Computed values

Within r2SCAN, In7AlSb8 (Amm2) (-1% uniaxial strain along [010]) is found to have an E_strain of 0.692 meV atom⁻¹ and a uniaxial stress σ (positive in tension) of -0.648 GPa.
Within PET-OMAD-S (machine-learned potential), N3Ti2Zr (I4/mmm, tetragonal) (ε_[110] = -0.75%, uniaxial) is found to have an E_strain of 0.932 meV atom⁻¹ and a uniaxial stress σ (positive in tension) of -3.998 GPa.
BaIrLa2 (R-3m, rhombohedral) ((0001)-plane biaxial strain: -1%) was studied in PET-OMat-S (machine-learned potential), where its E_strain equals 1.448 meV atom⁻¹ and its avg. in-plane stress (+ = tension) equals -0.571 GPa.
Within LDA, hexagonal La2O3 ((11-20)-plane biaxial strain: -1%) is found to have an E_strain of 1.537 meV atom⁻¹ and an avg. in-plane stress (+ = tension) of -1.648 GPa.